Calculated properties

[r²SCAN] AlMo3 in Pm-3n, no. 223, Cr3Si-type, uniaxial tension along [111], other stress components relaxed: smallest molybdenum–aluminum separation at maximum stress between atoms that were neighbours at zero strain = 2.71 angstrom, length of the longest original Mo–Al bond at the stress maximum = 3.08 angstrom, d_min(Mo–Mo) at peak stress (neighbor pairs of the unstrained lattice) = 2.59 angstrom, longest Mo–Mo bond length at peak stress (bonds as defined in the unstrained crystal) = 2.59 angstrom